Calculated properties

BaIn4Sb2 (space group C2/m), shear strain of +2.25% between the [001] and [010] directions
functional: PBEsol
density of states within about 0.2 eV of the Fermi level: 0.306 states/eV per atom
energy relative to the unstrained cell: 1.050 meV/atom
shear stress: 0.478 GPa

Ca3Sc3Ge2TaO14 (space group P321), keeping the Ca3Sc3Si2TaO14 lattice
functional: TM
calculated smallest direct gap: 4.302 eV

Ga2Al4Sb5As (space group Cm)
functional: r2SCAN+D3(BJ)
electron effective mass: 0.20 electron masses

MgSc2Ni (space group P4/mmm)
functional: r2SCAN
density of states within about 0.2 eV of the Fermi level: 0.725 states/eV per atom
mean Fermi velocity: 4.312 10⁵ m/s

In4BiTe3 (space group I4/mmm)
functional: r2SCAN
volume: 30.3 Å³ per atom

Al7P2As3Sb2 (space group Cm)
functional: r2SCAN
electron effective mass: 0.34 electron masses

Au2InBi3 (space group P4/mmm)
functional: PBEsol
volume: 24.9 Å³ per atom

UBC (uranium borocarbide) (space group Cmcm)
functional: r2SCAN+D3(BJ)+SOC
density of states within about 0.2 eV of the Fermi level: 1.365 states/eV per atom

Ba2SO (space group Cc)
functional: TM
remark: doubtful: it includes the strain energy of another functional's geometry
energy relative to the Pnnm order: -2.521 meV/atom

RbKNaSb (space group P-3m1)
functional: LDA
volume: 36.3 Å³ per atom

Au2Cu3 (space group Fdd2)
functional: PET-OMAD-S (machine-learned potential)
shear modulus (Hill average): 27.81 GPa
Young's modulus (Hill average): 78.70 GPa
energy relative to the R-3m structure: -46.35 meV/atom
Poisson's ratio (Hill average): 0.415
longitudinal speed of sound in a polycrystal: 3.685 km/s
transverse speed of sound in a polycrystal: 1.403 km/s

Sn2Ge2SeTe3 (space group Pm)
functional: LDA
calculated band gap: 0.28 eV

NaNbO3 (sodium niobate) (space group P4mm), shear strain of +3.6% between the [001] and [110] directions
functional: PBEsol
remark: doubtful
hole mass (harmonic mean over directions): 1.592 m_e

Li6LaSc (space group P4/mmm), on the lattice of Mg6LaSc
functional: r2SCAN
density of states within about 0.2 eV of the Fermi level: 1.274 states/eV per atom

CrV2ZnN (space group P4/mmm), on the lattice of CrFe2ZnN
functional: SevenNet-0 (machine-learned potential)
elastic constant C44: 29.11 GPa
Poisson's ratio (Hill average): 0.416
longitudinal speed of sound in a polycrystal: 7.793 km/s
transverse speed of sound in a polycrystal: 2.952 km/s
elastic Debye temperature: 451.1 K

TiMo3S2Te6 (space group P3m1)
functional: rev-vdW-DF2
formation energy: -0.47 eV per atom

CaPb4Se5 (space group I4/m)
functional: HSE06
volume: 28.9 Å³ per atom

CuAgGaBO4 (space group I-4)
functional: SevenNet-l3i5 (machine-learned potential)
lowest optical phonon at the zone centre (negative if imaginary): -42.85 cm⁻¹

Pb6SSe4Te (space group P3m1), biaxial ε∥ = +2.4%, (0001) plane
functional: HSE06
strain normal to the (0001) plane: -2.436 %

Zr6CuAuAl4 (space group I4/mmm)
functional: r2SCAN
elastic constant C33: 169.3 GPa
elastic constant C44: 89.94 GPa
Poisson's ratio (Hill average): 0.295
longitudinal speed of sound in a polycrystal: 5.281 km/s
transverse speed of sound in a polycrystal: 2.848 km/s
elastic Debye temperature: 355.6 K

Sc2InS (space group R-3m)
functional: PET-MAD-S 1.6 (machine-learned potential)
remark: without LO-TO splitting
highest zone-center phonon: 340 cm⁻¹

CoAuAgIn (space group I-4m2), 3 GPa
functional: PBEsol
change in volume: -2.089 %

SrMg5P4 (space group P-3m1), shear strain of +1.5% between the [11-20] and [0001] directions
functional: PBEsol
calculated band gap: 1.10 eV

In8O8Te3S (space group P4/mmm)
functional: MACE-MPA-0 (machine-learned potential)
volume: 17.4 Å³ per atom